Crystal & Symmetry & Case & Functional & Remark & Work function φ [eV] \\
\hline
Sc3Rh2PdGa3 & No. 189 & (10-10) facet, 6.2 Å thick film & DFT-HSE06 & - & 3.54 \\
Fe8Pt & No. 139 & (100) facet, 12.8 Å thick film & DFT-r2SCAN & - & 3.84 \\
Ta4W3Mo4 & C2/m & (110) surface, 13.3 Å film & r2SCAN+SOC & - & 4.54 \\
MgCu3Zn2 & No. 194 & (10-10) facet, 7.2 Å thick film & DFT-r2SCAN & - & 4.43 \\
Zr2TiAl & Fm-3m & (110) surface, 9.5 Å film & DFT-HSE06 & doubtful & 3.91 \\
SrCo2Sb2 & No. 139 & (101) facet, 12.0 Å thick film & DFT-PBEsol & - & 4.42 \\
HfNbCSn & - & (10-10) film, about 8 Å thick, with Al for the outermost Sn & HISS & - & 3.87 \\
Y5InSe4 & I4/m & (100) surface, 9.2 Å film & DFT-HSE06 & - & 2.95 \\
Au2Zn2In & No. 127 & (100) facet, 11.7 Å thick film & SG4 & - & 4.42 \\
Y6GaSn2 & No. 189 & (10-10) facet, 7.1 Å thick film & DFT-PBEsol & - & 3.16 \\
Ta2WN3 & No. 187 & (11-20) facet, 8.7 Å thick film & DFT-HSE06 & - & 4.79 \\
Ti2W2C3 & No. 12 & (001) facet, 5.1 Å thick film & r2SCAN+SOC & - & 4.33 \\
CN & Pnnm & (010) surface, 13.2 Å film & DFT (LDA) & doubtful & 4.68 \\
CaAgGe2 & - & (010) slab, thickness: approx. 8 Å, indexing: ordered cell, substitution: Cu for outermost Ag & DFT-HSE06 & - & 4.03 \\
Mg2Sc2Pd & No. 139 & (110) facet, 6.9 Å thick film & optB88-vdW & - & 2.88 \\
Ta3Pd & No. 65 & (100) facet, 10.3 Å thick film & DFT-r2SCAN & - & 4.02 \\